rhombohedral Cu<sub>2</sub>MgBa<sub>2</sub> [R-3m] was studied in r2SCAN+rVV10, where its volume scaling exponent of the magnetic moment equals -0.74 and its incompressibility K equals 16.0 GPa.
Within r2SCAN, tetragonal ZnCo<sub>3</sub>Sc<sub>4</sub> [P4/mmm] is found to have a volume scaling exponent of the magnetic moment of 1.46 and an incompressibility K of 87.7 GPa.
Within r2SCAN, orthorhombic Ru<sub>6</sub>FeTa<sub>5</sub> [Immm] is found to have a volume scaling exponent of the magnetic moment of 1.46 and an incompressibility K of 259 GPa.
hexagonal RhLi [P-6m2] was studied in r2SCAN, where its volume scaling exponent of the magnetic moment equals 1.68 and its incompressibility K equals 110 GPa.